When Ga$_{16}$Co$_{3}$Y$_{4}$ in P4/mmm, No. 123 is calculated with r2SCAN meta-GGA, the first-neighbor distance r(Co–Ga) is 2.38 Å, the minimum Ga–Ga interatomic distance is 2.52 Å and the first-neighbor distance r(Y–Ga) is 2.98 Å.
When PtIrLa$_{4}$Se$_{2}$ in P2/m, No. 10 is calculated with r²SCAN+rVV10, the first-neighbor distance r(La–Ir) is 2.89 Å, the first-neighbor distance r(La–Pt) is 2.96 Å and the first-neighbor distance r(La–Se) is 3.11 Å.
When C$_{28}$H$_{32}$N$_{6}$ in P$\bar{1}$, No. 2 is calculated with r²SCAN+rVV10, the first-neighbor distance r(C–H) is 1.08 Å and the first-neighbor distance r(C–N) is 1.34 Å.
When SnInYCl$_{6}$ in P312, No. 149 is calculated with r²SCAN+rVV10, the first-neighbor distance r(Y–Cl) is 2.64 Å, the first-neighbor distance r(Sn–Cl) is 2.83 Å and the first-neighbor distance r(In–Cl) is 3.14 Å.
We ran r2SCAN meta-GGA on Zn$_{5}$RhTi$_{6}$ in Immm, No. 71 and found that its first-neighbor distance r(Ti–Rh) is 2.69 Å and its first-neighbor distance r(Ti–Zn) is 2.70 Å.
When InCo$_{4}$Sc in F$\bar{4}$3m, No. 216 is calculated with r2SCAN meta-GGA, the minimum Co–Co interatomic distance is 2.43 Å, the first-neighbor distance r(Co–In) is 2.87 Å and the first-neighbor distance r(Sc–Co) is 2.87 Å.
We ran r²SCAN+rVV10 on UTlCl$_{6}$ in C2/m, No. 12 and found that its first-neighbor distance r(U–Cl) is 2.52 Å and its first-neighbor distance r(Tl–Cl) is 3.36 Å.
We ran r²SCAN+rVV10 on C$_{20}$H$_{20}$Cu$_{5}$N$_{6}$O$_{14}$ in P$\bar{1}$, No. 2 and found that its first-neighbor distance r(O–H) is 0.97 Å, its first-neighbor distance r(C–H) is 1.08 Å, its first-neighbor distance r(C–O) is 1.25 Å, its minimum N–N interatomic distance is 1.32 Å, its minimum C–C interatomic distance is 1.38 Å and its first-neighbor distance r(Cu–O) is 1.89 Å.
When AlRhCoTi in F$\bar{4}$3m, No. 216 is calculated with r2SCAN meta-GGA, the first-neighbor distance r(Co–Al) is 2.59 Å, the first-neighbor distance r(Ti–Co) is 2.59 Å and the first-neighbor distance r(Ti–Rh) is 2.59 Å.
We ran r2SCAN meta-GGA on Ru$_{2}$Ta$_{6}$Ti in C2/m, No. 12 and found that its minimum Ta–Ta interatomic distance is 2.73 Å, its first-neighbor distance r(Ti–Ru) is 2.73 Å and its first-neighbor distance r(Ta–Ru) is 2.75 Å.
When Cd$_{2}$SbBr in I$\bar{4}$2d, No. 122 is calculated with r²SCAN+rVV10, the first-neighbor distance r(Cd–Sb) is 2.72 Å and the first-neighbor distance r(Cd–Br) is 2.91 Å.
We ran r2SCAN meta-GGA on SnTi$_{3}$O in Cmcm, No. 63 and found that its first-neighbor distance r(Ti–O) is 2.09 Å and its first-neighbor distance r(Ti–Sn) is 2.78 Å.